DFT results

Task: estimate the LAK ΔSCF on r²SCAN geometries result for a Ti atom (bonded to 1 O at 1.89 Å and 6 N at 2.07 to 2.33 Å; bonded to the added O; 2.1 Å into the electrode from the electrode's outer plane) at interstitial O (3.2 Å into the electrode from the electrode's outer plane) in a stack of TiN(001)/a-HfO2/TiN(001) MIM structure (remark: atoms' shifts narrowly missed their lab check; one small model of the interface; the stack has a lower, rebuilt form).
Answer: Ti 2p core-level shift relative to the same atom in the defect-free structure 0.25 eV

Task: estimate the PBEsol ΔSCF on r²SCAN geometries result for a complex of substitutional F on the O site and an interstitial H atom in anatase (titanium(IV) oxide) (charge +2, atom: Ti with 5 O at 1.87 to 1.94 Å and 1 F at 2.22 Å, 2.2 Å from the defect) (remark: such values missed their lab check, which had only other elements).
Answer: Ti 2p core-electron binding energy shift (ΔCEBE) relative to the pristine lattice 0.21 eV